Calculated properties

| compound | space group | case | functional | volume [Å³/atom] |
|---|---|---|---|---|
| PbCdSn₂Sb₄ | No. 82 | (001) in-plane biaxial strain of +0.8% | DFT (r2SCAN) | 38.1 |
| Zr₂N₂O | No. 139 | (001) in-plane biaxial strain of -0.8% | LAK | 18.0 |
| Cd₂PbZnSTe₃ | No. 38 | - | DFT (PBEsol) | 29.1 |
| B2ClBr5 | Pm | at 8 GPa | HSE06+D3 | 21.3 |
| CuPd₂In | No. 225 | - | optB88-vdW | 15.9 |
| SrPbN₂ | No. 122 | - | revM06 | 18.0 |
| As4Se3O4 | Amm2 | - | HSE03 | 16.8 |
| LuNiZn₄ | No. 187 | - | DFT (PBEsol) | 15.1 |
| ScPdCu₂Ni₂ | No. 44 | - | DFT (r2SCAN) | 13.0 |
| spinel zinc gallate | - | -0.5% uniaxial strain parallel to [111] | DFT (r2SCAN) | 10.3 |
| Pb₂MgSSe₂ | No. 44 | - | DFT (r2SCAN) | 25.6 |
| K₂TlPO₄ | No. 121 | - | DFT (PBEsol) | 17.6 |
| Pb₂Ge₇Si₃ | No. 156 | - | PET-OMat-S (machine-learned potential) | 25.8 |
| Ba4CaS5 | R-3m | - | DFT (PBEsol) | 29.7 |
| Ti₂NbRh₃ | No. 123 | - | DFT (PBEsol) | 14.7 |
| Zn5S3Te2 | C2 | +3% uniaxial strain along [010] | hybrid DFT (HSE06) | 23.4 |